Calculated properties

compound & case & theory & remark & result \\
\hline
interstitial O in amorphous InGaZnO4 & at a site where it rests at charge 0 as a peroxide ion, with O bonded to Ga at 1.91 Å, Ga at 2.08 Å, and O bonded to Zn at 2.00 Å, In at 2.17 Å & HSE06 (relaxed in HSE06) & a learned potential made the glass; not checked against measurements, and a related check on crystals missed; one site in one model; includes a lasting rearrangement of the glass; a lower form of another sort isn't counted & transition level below conduction band (-1/-2) 1.62 eV; transition level above valence band (-1/-2) 0.82 eV \\
N on O's site in amorphous In-Ga-Zn oxide (In:Ga:Zn = 1:3:2) & at an O site originally bonded to Ga at 1.85 Å, Ga at 1.87 Å, Ga at 1.89 Å & HSE06 & a learned potential made the glass; not checked against measurements, and a related check on crystals missed; the RPA puts such levels lower in energy; one site in one model & transition level below conduction band (+1/-1) 1.38 eV \\
O interstitial in 5:1:6 (In:Ga:Zn) amorphous In-Ga-Zn oxide & site of a peroxide dumbbell at defect charge 0, one O lying 1.88 Å from Ga and 1.98 Å from Zn, its partner 1.98 and 2.01 Å from two Zn atoms & HSE06 & a learned potential made the glass; not checked against measurements, and a related check on crystals missed; the RPA puts such levels lower in energy; one site in one model; includes a lasting rearrangement of the glass & transition level below conduction band (0/-2) 0.65 eV \\
self-trapped holes (a peroxide at charge +2) in amorphous In-Ga-Zn oxide (In:Ga:Zn = 2:1:1) & on atoms within a few Å of an O site at the top of the valence band, originally bonded to Ga at 1.88 Å, Zn at 1.88 Å, Zn at 1.91 Å & r2SCAN & a learned potential made the glass; not checked against measurements, and a related check on crystals missed; one site in one model; the holes would rather be in the valence band & transition level below conduction band (+2/0) 1.44 eV; transition level above valence band (+2/0) -0.18 eV \\